compound & space group & system & functional & remark & spin population summed over all Hf atoms [electrons] & spin population summed over all O atoms [electrons] & spin population summed over all Sr atoms [electrons] & spin population summed over all Zr atoms [electrons] \\
\hline
ordered Hf$_{0.5}$Zr$_{0.5}$O$_{2}$ & Pc & Sr$_{\mathrm{Hf}}$-Sr$_{\mathrm{Hf}}$ associate, polar orthorhombic phase, alternating Hf/Zr (001) layers, charge state -1, S = 1/2, approximately C1 symmetry & DD-PBE0 on HSE06 geometries & this charge is never the stable one & -0.02 & 0.99 & 0.03 & 0.00 \\